Calculated properties

compound; theory; remark; result
I4/mmm Ba2PbO4(110) on P3221 SiO2(10-10); r2SCAN+rVV10 with HSE06 band edges; -; "valence band offset (film relative to the substrate) 1.20 eV; conduction band offset (film relative to the substrate) -4.25 eV"
HoHg (111)/Al (111); r2SCAN+rVV10; -; "interfacial work of separation 2.11 J/m2; smallest cross-interface atomic separation 2.74 Å; V_CPD -1.41 eV"
TiN(001) on Ta-ended TaN(0001) (tungsten carbide structure); r2SCAN+rVV10; -; "interfacial work of separation 3.16 J/m2; work of adhesion (capped at twice the metal surface energy) 3.16 J/m2; equilibrium contact angle 39.2 deg; metal–substrate distance 2.15 Å"
PtSi (101)/CaCd2P2 (0001); r2SCAN+rVV10; this method failed a lab check: work of separation; interfacial work of separation 1.30 J/m2